Simulation summary

Compound, Space group, Case, Theory, Calculated minimum direct band gap [eV], experiment
SnHfPb2O6, No. 87, -, HSE06@PBE, 3.552, -
Ga2PAs, No. 156, under biaxial strain of +1.5% in the (0001) plane, HSE06@PBE, 1.567, "GaP0.5As0.5 (alloy, F-43m): smallest direct gap 2.04 eV (polycrystal, 1e+17 carriers per cm³, 300 K, electroreflectance)"
Ga2InP3, No. 146, lattice fixed to that of InGa2As3, revTPSS, 0.539, -
AlGaB2N4, No. 8, "ε_[001] = -3%, uniaxial", PBE0@PBE, 6.156, -